## free pair of neutral cobalt and zinc atoms, lowest electronic state found, positive when Zn carries the partial positive charge
scalar-relativistic r2SCAN results
dipole moment with the atoms 0.6 Å apart: -1.10 D
dipole moment with the atoms 0.7 Å apart: -1.69 D
dipole moment with the atoms 0.8 Å apart: -1.27 D
dipole moment with the atoms 0.9 Å apart: -1.13 D
dipole moment with the atoms 1 Å apart: -0.82 D
dipole moment with the atoms 1.1 Å apart: -0.77 D